Computed values

r²SCAN with HSE06 band edges run on Ca3WO6 [R-3], W vacancy, site 3a at 0 0 0, in the growth that favours it most finished: formation energy with Fermi level at valence band top (charge -2) = 13.21 eV, formation energy with Fermi level at valence band top (charge -4) = 19.34 eV
r²SCAN with HSE06 band edges run on rock-salt SrO [Fm-3m], interstitial Sr, in the growth that favours it most (remark: further charges may be stable) finished: formation energy with Fermi level at valence band top (charge +2) = -1.35 eV
r²SCAN with HSE06 band edges run on GaNbO4 [C2/m], Ti on Nb's site, in the growth that favours it most finished: formation energy with Fermi level at valence band top (charge 0) = 2.03 eV, formation energy with Fermi level at valence band top (charge -1) = 3.28 eV
r²SCAN with HSE06 band edges run on Hf3GeO8 [P-43m], Hf on Ge's site, in the growth that favours it most (remark: further charges may be stable) finished: formation energy with Fermi level at valence band top (charge 0) = 0.77 eV
r²SCAN+rVV10 with HSE06 band edges run on vanadium(V) oxide (V₂O₅) [Pnma, #62], Cr_V center, 4c site (0.37, 0.25, 0.02), in equilibrium with the host's decomposition products (remark: further charges may be stable) finished: formation energy with Fermi level at valence band top (charge +1) = -0.76 eV, formation energy with Fermi level at valence band top (charge 0) = 0.87 eV
r²SCAN with HSE06 band edges run on alpha-dibismuth trimolybdenum dodecaoxide, Mo_Bi center, 4e site at (0.09, 0.13, 0.42), most favorable growth conditions for the defect finished: formation energy with Fermi level at valence band top (charge +1) = 0.42 eV, formation energy with Fermi level at valence band top (charge -3) = 12.62 eV
r²SCAN with HSE06 band edges run on tetragonal scheelite BVO, Oᵢ center, at the chemical potential limit most favorable to the defect finished: formation energy with Fermi level at valence band top (charge +2) = 1.01 eV, formation energy with Fermi level at valence band top (charge -1) = 4.70 eV
r²SCAN with HSE06 band edges run on CaP2O6 [Cc], Mg on Ca's site, site 4a at -0.0 0.43 0.51, in the growth that favours it most finished: formation energy with Fermi level at valence band top (charge +1) = -0.51 eV
r²SCAN with HSE06 band edges run on KBOF2 [P21/c], S on F's site, site 4e at 0.09 0.72 0.37, in the growth that favours it most finished: formation energy with Fermi level at valence band top (charge +2) = -1.82 eV, formation energy with Fermi level at valence band top (charge +1) = -0.36 eV
r²SCAN with HSE06 band edges run on Nb9O21(PO4) [I-4], C on O's site, site 8g at 0.05 0.12 -0.0, in the growth that favours it most (remark: By its imaginary polar vibration the perfect crystal would distort at 0 K, and these numbers are for the undistorted form) finished: formation energy with Fermi level at valence band top (charge +4) = -8.58 eV, formation energy with Fermi level at valence band top (charge +2) = -2.47 eV, formation energy with Fermi level at valence band top (charge +1) = 0.61 eV, formation energy with Fermi level at valence band top (charge -1) = 7.62 eV, formation energy with Fermi level at valence band top (charge -2) = 10.28 eV
r²SCAN with HSE06 band edges run on Ba3Sn2O7 [I4/mmm], interstitial H, in the growth that favours it most finished: formation energy with Fermi level at valence band top (charge 0) = 1.79 eV
r²SCAN with HSE06 band edges run on M'-type yttrium tantalate, W_Ta center, at the chemical potential limit most favorable to the defect finished: formation energy with Fermi level at valence band top (charge +1) = -3.55 eV, formation energy with Fermi level at valence band top (charge 0) = 0.42 eV, formation energy with Fermi level at valence band top (charge -1) = 5.22 eV, formation energy with Fermi level at valence band top (charge -2) = 11.18 eV, formation energy with Fermi level at valence band top (charge -3) = 16.27 eV
r²SCAN with HSE06 band edges run on AlN₂Sc [Pmc2₁, #26], Al_Sc center, at the chemical potential limit most favorable to the defect (remark: Its formation energy is below zero at every Fermi level, so either the crystal takes up this defect in bulk, or a competing phase that would limit it isn't listed) finished: formation energy with Fermi level at valence band top (charge +1) = -0.49 eV, formation energy with Fermi level at valence band top (charge 0) = -0.35 eV
r²SCAN with HSE06 band edges run on O₁₂SeY₆ [R-3, #148], Hf_Y center, chemical potentials set by the host's decomposition products (remark: further charges may be stable) finished: formation energy with Fermi level at valence band top (charge +1) = -1.38 eV
r²SCAN with HSE06 band edges run on zinc-blende silicon carbide, Mn_Si center, at the chemical potential limit most favorable to the defect finished: formation energy with Fermi level at valence band top (charge +1) = 1.11 eV
r²SCAN with HSE06 band edges run on Ba₄Ga₂O₇ [P2₁/c, #14], Gaᵢ center, at the chemical potential limit most favorable to the defect finished: formation energy with Fermi level at valence band top (charge +2) = -3.18 eV, formation energy with Fermi level at valence band top (charge +1) = -0.86 eV
r²SCAN with HSE06 band edges run on HfO₇Si₂Sn [C2, #5], Al_Hf center, at the chemical potential limit most favorable to the defect finished: formation energy with Fermi level at valence band top (charge +1) = -0.01 eV, formation energy with Fermi level at valence band top (charge -1) = 2.25 eV
r²SCAN+rVV10 with HSE06 band edges run on Sr3BiN [Pm-3m], O on N's site, in the growth that favours it most (remark: further charges may be stable; Its formation energy is below zero at every Fermi level, so either the crystal takes up this defect in bulk, or a competing phase that would limit it isn't listed) finished: formation energy with Fermi level at valence band top (charge 0) = -0.17 eV
r²SCAN with HSE06 band edges run on orthorhombic indium vanadate, vanadium on the In site, at the chemical potential limit most favorable to the defect finished: formation energy with Fermi level at valence band top (charge 0) = 0.36 eV
r²SCAN with HSE06 band edges run on frankdicksonite (barium fluoride), La_Ba center, at the chemical potential limit most favorable to the defect (remark: further charges may be stable) finished: formation energy with Fermi level at valence band top (charge +1) = -7.24 eV
r²SCAN with HSE06 band edges run on Mg2TiO4 [P4122], Nb on Ti's site, in the growth that favours it most finished: formation energy with Fermi level at valence band top (charge +1) = -3.69 eV, formation energy with Fermi level at valence band top (charge 0) = 0.73 eV
r²SCAN with HSE06 band edges run on CdPtGeO5 [C2/c], Li on Cd's site, in equilibrium with the phases into which the crystal would decompose (remark: further charges may be stable) finished: formation energy with Fermi level at valence band top (charge 0) = 0.70 eV, formation energy with Fermi level at valence band top (charge -1) = 1.29 eV
r²SCAN with HSE06 band edges run on double perovskite barium indium niobate, In_Nb center, at the chemical potential limit most favorable to the defect (remark: further charges may be stable) finished: formation energy with Fermi level at valence band top (charge -2) = 4.42 eV
r²SCAN with HSE06 band edges run on pyrite-type stannic oxide, Nb_Sn center, at the chemical potential limit most favorable to the defect (remark: further charges may be stable) finished: formation energy with Fermi level at valence band top (charge +1) = -2.38 eV, formation energy with Fermi level at valence band top (charge 0) = 0.18 eV
r²SCAN with HSE06 band edges run on titania-II, Ta_Ti center, at the chemical potential limit most favorable to the defect (remark: further charges may be stable) finished: formation energy with Fermi level at valence band top (charge +1) = -3.38 eV
r²SCAN+rVV10 with HSE06 band edges run on anti-CdCl2-type Cs2O [R-3m], Ba on Cs's site, in the growth that favours it most (remark: further charges may be stable) finished: formation energy with Fermi level at valence band top (charge +1) = -1.41 eV, formation energy with Fermi level at valence band top (charge 0) = 0.68 eV, formation energy with Fermi level at valence band top (charge -1) = 3.64 eV
r²SCAN with HSE06 band edges run on BaO₉Si₄ [P321, #150], La_Ba center, at the chemical potential limit most favorable to the defect (remark: further charges may be stable) finished: formation energy with Fermi level at valence band top (charge +1) = -2.71 eV, formation energy with Fermi level at valence band top (charge -1) = 9.00 eV
r²SCAN with HSE06 band edges run on HfO₈Zr₃ [I-42m, #121], Al_Zr center, Wyckoff position 2b at (0, 0, 0.5), most favourable chemical potential limit for the defect finished: formation energy with Fermi level at valence band top (charge +2) = -0.50 eV, formation energy with Fermi level at valence band top (charge +1) = 0.66 eV
r²SCAN with HSE06 band edges run on Ag₆O₂₀Te₄W₃ [C2/c, #15], Mn_Te center, Wyckoff site 8f, x = 0.08, y = 0.36, z = 0.04, chemical potentials fixed by the decomposition phases finished: formation energy with Fermi level at valence band top (charge +3) = 0.37 eV, formation energy with Fermi level at valence band top (charge +2) = 0.70 eV, formation energy with Fermi level at valence band top (charge +1) = 1.41 eV, formation energy with Fermi level at valence band top (charge 0) = 2.22 eV, formation energy with Fermi level at valence band top (charge -1) = 4.02 eV
r²SCAN with HSE06 band edges run on CaFe2O4-type BaLa₂O₄, Y_Ba center, at the chemical potential limit most favorable to the defect (remark: further charges may be stable) finished: formation energy with Fermi level at valence band top (charge +1) = -2.18 eV, formation energy with Fermi level at valence band top (charge -1) = 6.90 eV
r²SCAN with HSE06 band edges run on CCa₅O₁₁Si₂ [P2₁/c, #14], V_O center, 4e site at (0.03, 0.15, 0.62), most favorable growth conditions for the defect (remark: further charges may be stable) finished: formation energy with Fermi level at valence band top (charge +2) = -3.22 eV
r²SCAN with HSE06 band edges run on caesium tetrafluoroborate (CsBF₄) [Pnma, #62], O_F center, 4c site at fractional coordinates (0.12, 0.25, 0.56), growth optimized for forming this defect finished: formation energy with Fermi level at valence band top (charge +2) = -0.69 eV